First-principles data

MACE-MPA-0 (machine-learned potential) run on ZrTi₅N₈ [Cmmm] (remark: without LO-TO splitting) finished: top zone-centre optical mode = 754 cm⁻¹
DFT-PBEsol run on Cd₄MgS₅ [I4̄m2] (remark: without LO-TO splitting) finished: top zone-centre optical mode = 358 cm⁻¹
PET-OMat-S (machine-learned potential) run on KLaTe₄ [P4/nbm] (remark: without LO-TO splitting) finished: top zone-centre optical mode = 169 cm⁻¹
MACE-MPA-0 (machine-learned potential) run on Ba₆Bi₃Se₂ [I4/mmm] (remark: without LO-TO splitting) finished: top zone-centre optical mode = 169 cm⁻¹
DFT (LDA) run on VMnCoCu [Pmmm] (remark: doubtful; without LO-TO splitting) finished: top zone-centre optical mode = 309 cm⁻¹
MACE-MPA-0 (machine-learned potential) run on Al₄SiO₈ [C2/m] (remark: without LO-TO splitting) finished: top zone-centre optical mode = 897 cm⁻¹
DFT-PBEsol run on Pd₆AuCu₂Sn₃ [Pmmm], -2.25% biaxial strain in the (010) plane (remark: without LO-TO splitting) finished: top zone-centre optical mode = 215 cm⁻¹
hybrid DFT (HSE06) run on SrPd₃B [Imma] (remark: without LO-TO splitting) finished: top zone-centre optical mode = 490 cm⁻¹
PET-OMAD-S (machine-learned potential) run on MgHg₆S₇ [R3m] (remark: without LO-TO splitting) finished: top zone-centre optical mode = 347 cm⁻¹
MACE-MPA-0 (machine-learned potential) run on YCo₂In [P6₃/mmc] (remark: without LO-TO splitting) finished: top zone-centre optical mode = 181 cm⁻¹
PET-OMat-S (machine-learned potential) run on CdBe₂HgSe₄ [I4̄2m] (remark: without LO-TO splitting) finished: top zone-centre optical mode = 474 cm⁻¹
DFT (r2SCAN) run on UTi₂ [Fd3̄m] (remark: without LO-TO splitting) finished: top zone-centre optical mode = 289 cm⁻¹
SevenNet-l3i5 (machine-learned potential) run on Sc₃FeGa₃Ge₂ [P6̄2m] (remark: without LO-TO splitting) finished: top zone-centre optical mode = 254 cm⁻¹
DFT-PBEsol run on UNi₂P₂ [P4/nmm] (remark: without LO-TO splitting) finished: top zone-centre optical mode = 393 cm⁻¹
DFT-PBEsol run on MgY₂Ni₉ [R3m] (remark: without LO-TO splitting) finished: top zone-centre optical mode = 329 cm⁻¹
PET-OMat-S (machine-learned potential) run on La₄Ag₂PbGa [R3̄m] (remark: without LO-TO splitting) finished: top zone-centre optical mode = 119 cm⁻¹